Simulation summary

Ge (germanium), (111) face, slab thickness 9.9 Å, H-passivated by DFT-LDA -> surface energy γ relative to the bulk crystal and gas-phase H2 0.169 J/m^2